Calculated properties

1. Ba3Tm2O5Cl2 [#139], Br_Cl defect, 1/4 substitution: PBEsol theoretical width of the largest electronic gap close to EF 1.913 eV, theoretical gap between the highest occupied and lowest unoccupied levels 0.172 eV
2. L12 CrPd3 [Pm-3m], neutral O interstitial, 32-atom cell: HSE06 net magnetic moment of the simulation cell (spin only) 0.002 Bohr magnetons, highest spin magnetic moment among all atomic sites 3.745 Bohr magnetons
3. Bi2Sb2S3Te3 [#6], sheet, 1L: r2SCAN+D3(BJ) average electron effective mass 0.17 m0
4. CaCu2Si [P63/mmc], (10-10) surface, 10.5 Å film: PBEsol γ_surf 1.54 J m⁻²
5. YNi5B2 [#71]: r²SCAN lattice parameter along the a axis 3.449 angstrom, unit-cell parameter b 6.103 angstrom, cell length c 8.371 angstrom
6. Y8C4Bi [#12], (110) face, film thickness 10.4 Å: PBEsol work function 2.78 eV
7. Hf3TaSiC [Aem2]: r²SCAN theoretical bandgap energy 0.00 eV
8. Rb6TaNbSe6Te2 [#8]: sX-LDA theoretical bandgap energy 2.14 eV
9. KBPO4F [#9], v_F⁰ defect, simulation box of 48 atoms: r2SCAN+D4 theoretical width of the largest electronic gap close to EF 3.586 eV, theoretical gap between the highest occupied and lowest unoccupied levels 2.407 eV
10. Sr3In4Ge2 [C2/m], (010) surface, 4.6 Å film: BEEF-vdW DOS near EF (about ±0.2 eV) 0.852 states/eV per atom
11. Ba2Ag2Sn [#15], (010) face, film thickness 9.4 Å: PET-MAD-S 1.6 (machine-learned potential) γ_surf 0.69 J m⁻²
12. TaRh2 [Cmmm], (010) surface, 11.9 Å film: PBEsol work function 4.84 eV